Simulation summary

thermal ALD of RuAl on Al-terminated RuAl(100) from Ru(EtCp)2, then Al(C2H5)3, doses: 10 Pa for 2 s then 100 Pa for 10 s, with 5 s purges by a mean-field microkinetic model on RPBE//rev-vdW-DF2 (worse than guessing on published processes) (remark: this model missed its lab check; depends on steps whose barriers are unknown; the model has no sink for the precursor's carbon, so any that stays limits growth; no growth of RuAl; that may be false, as this functional puts deposition too far uphill) -> net areal density of Al atoms added per cycle at 100 °C 0.00 atoms/nm², net areal density of Ru atoms added per cycle at 100 °C 0.00 atoms/nm², net areal density of Al atoms added per cycle at 200 °C 0.00 atoms/nm², net areal density of Ru atoms added per cycle at 200 °C 0.00 atoms/nm², net areal density of Al atoms added per cycle at 300 °C 0.00 atoms/nm², net areal density of Ru atoms added per cycle at 300 °C 0.00 atoms/nm²
thermal ALD of RhAl on Al/Rh-terminated RhAl(110) from Rh(acac)3, then Al(CH3)2Cl, then H2, doses: 10 Pa for 2 s then 100 Pa for 10 s then 100 Pa for 10 s, with 5 s purges, acac: acetylacetonate by a mean-field microkinetic model on optB88-vdW//rev-vdW-DF2 (worse than guessing on published processes) (remark: this model missed its lab check; the model has no sink for the precursor's carbon, so any that stays limits growth; no growth of RhAl, with solid Al2O3 favoured; that may be false, as this functional puts deposition too far uphill) -> net areal density of Al atoms added per cycle at 100 °C 0.00 atoms/nm², net areal density of Rh atoms added per cycle at 100 °C 0.00 atoms/nm²
thermal atomic layer deposition of IrAl from IrF6 followed by AlH(CH3)2 on the mixed Al/Ir-terminated IrAl(110) surface, doses: 10 Pa for 2 s then 100 Pa for 10 s, with 5 s purges by a mean-field microkinetic model on optB88-vdW//rev-vdW-DF2 (worse than guessing on published processes) (remark: this model missed its lab check; some by-products' volatility is assumed; saturation is unsure, as dense layers rebuild the surface; no growth of IrAl, with solid AlF3 favoured; that may be false, as this functional puts deposition too far uphill; a gap in growth may be false, as a full layer can jam in the model) -> net areal density of Al atoms added per cycle at 200 °C 0.00 atoms/nm², net areal density of Ir atoms added per cycle at 200 °C 0.00 atoms/nm²